Simulation summary

Compound & Space group & Theory & Computed widest DOS gap near the Fermi level E$_{F}$ [eV] & Computed HOMO-LUMO energy gap ΔE$_{HL}$ [eV] \\
\hline
Sb2STe2 & Cm & HSE06+D3(BJ) & 0.205 & 0.205 \\
monoclinic Ga$_{4}$Al$_{2}$PAs$_{5}$ & Pm & PBEsol & 1.064 & 1.064 \\